First-principles data

DFT-HSE06 gives the $\mathrm{H_{i}}$[0] defect in rhombohedral Mg$_{4}$Pt$_{2}$Ag (space group R-3m) (periodic cell with 28 atoms) a N(E) within ~0.4 eV of E$_{F}$ of 0.285 states/eV per atom.
M08-HX gives rhombohedral B$_{4}$PAsSb$_{2}$ (space group R3m) a calculated energy band gap of 3.0 eV.
DFT-PBEsol predicts that the monoclinic ZrTaC (1 1 0) surface (space group C2/m) (t$_{film}$ = 12.1 Å) has a N(E) within ~0.2 eV of E$_{F}$ of 0.734 states/eV per atom.
LAK predicts that trigonal HfMo$_{2}$O$_{8}$ (hafnium molybdate) (space group P-3m1) (remark: doubtful: it includes the strain energy of another functional's geometry) has an E$_{f}$ of -2.7 eV/atom.